First-principles data

According to r2SCAN molecular dynamics, one impact of a neutral 15 eV He atom on clean W(100) (incident along the normal, on a line that passes 1.63 Å from W at the top and 1.06 Å from W 1.5 Å below the top, slab at 0 K, depths below the host's highest atom, negative above it) (remark: one trajectory, not a mean) has a projectile kinetic energy Ek at time 116.9 fs of 5.88 eV.
At the r2SCAN molecular dynamics level, one impact of a neutral 5 eV Cl atom on Si(100)-(2×1), with one F on each dimer atom (incident along the normal, on a line that passes 1.31 Å from Si 2.5 Å below the top and 0.63 Å from Si 3.9 Å below the top, slab at 0 K, depths below the host's highest atom, negative above it) (remark: the total energy wasn't well conserved; one trajectory, not a mean) shows a projectile kinetic energy Ek at time 292.5 fs of 0.80 eV.